Calculated properties

## YNi2Si2 in I4/mmm, (100) surface, 7.8 Å film
DFT (r2SCAN) results
density of states N(E) averaged over approximately EF ± 0.2 eV: 0.592 states/eV per atom

## orthorhombic Cl1 La1 Te1 in Pnma, No. 62, neutral Vac(La) defect, simulation box of 24 atoms
DFT-PBEsol results
remark: doubtful
total spin moment per cell: 1.042 μ_B

## monoclinic Mo1 Re1 S4 in C2/m, No. 12
PBE+D3(BJ) results
mean interlayer spacing ⟨d⟩: 6.025 Å

## rhombohedral Ge1 Si4 Sn3 in R3, No. 146
DFT (r2SCAN) results
volume per atom: 23.3 Å^3/atom